{"formula": "ScLiSSe", "sg": "R3m, no. 160", "xc": "r2SCAN", "volume [Å³/atom]": 21.3}
{"formula": "CdSc₂O", "sg": "R3m, no. 160", "xc": "PBEsol", "volume [Å³/atom]": 16.2}
{"formula": "W₃Mo₅", "sg": "P4mm, no. 99", "xc": "LAK", "remark": "doubtful", "density of states within about 0.2 eV of the Fermi level [states/eV per atom]": 0.423}
{"formula": "TiW₂Sn", "sg": "Ama2, no. 40", "xc": "vdW-DF3-opt1", "remark": "doubtful: it includes the strain energy of another functional's geometry", "formation energy [eV/atom]": 0.00}
{"formula": "CsLiMnTe2", "sg": "I-4m2", "case": "+1.6% biaxial strain in the (001) plane, other dimensions held", "xc": "MS-B86bl", "remark": "not the ground state", "largest spin moment on one atom [μB]": 4.416, "energy relative to the unstrained cell [meV/atom]": 2.559, "mean in-plane stress, positive in tension [GPa]": 0.724}
{"formula": "A15 Nb₃Au", "case": "ε_biax = -0.5% in the (110) plane", "xc": "r2SCAN", "lowest optical phonon at the zone centre (negative if imaginary) [cm⁻¹]": 78.43}
{"formula": "MgPbSSe", "sg": "R3m, no. 160", "xc": "r2SCAN", "hole mass (harmonic mean over directions) [m_e]": 0.317, "shear modulus (Hill average) [GPa]": 33.23, "Young's modulus (Hill average) [GPa]": 84.59, "elastic constant C11 [GPa]": 99.28, "elastic constant C12 [GPa]": 40.22}
{"formula": "Ti₃Mn₂Ru", "sg": "P4/mmm, no. 123", "xc": "PBEsol", "net magnetic moment [μB/atom]": 0.16}
{"formula": "PbBiO₂F", "sg": "P2₁/m, no. 11", "case": "-0.75% uniaxial deformation along [001]", "xc": "r2SCAN", "lattice constant a [Å]": 6.575, "lattice constant b [Å]": 3.860, "lattice constant c [Å]": 7.748, "density [g/cm³]": 8.508, "mean distance to the nearest neighbour [Å]": 2.355, "shortest distance from O to its first shell of neighbours [Å]": 2.269}
{"formula": "Pb₂GeSn", "sg": "P3m1, no. 156", "xc": "r2SCAN+SOC", "volume [Å³/atom]": 35.1}
{"formula": "Ag₂Al", "sg": "P-62m, no. 189", "xc": "LDA (VWN)", "density of states within about 0.2 eV of the Fermi level [states/eV per atom]": 0.263}
{"formula": "AgBSe2", "sg": "I-42d", "xc": "r2SCAN", "remark": "without LO-TO splitting", "highest zone-center phonon frequency [cm-1]": 578}